Computed values

crystal, system, functional, remark, quadrupole coupling C_Q of ¹⁷O [MHz]
amorphous InGaZnO4, "O atom (bonded to 1 Ga and 3 Zn; to 1 Ga and 2 Zn without the defect; 3.09 Å from the defect) at interstitial H (charge -1; as H on metal; nearest metals Zn at 1.6 Å, Ga at 1.7 Å, Zn at 3.0 Å, Zn at 3.2 Å and Ga at 3.3 Å)", HSE06 on r2SCAN geometries, such values missed their lab check; a learned potential made the glass; usually not the lowest form at this charge, 3.57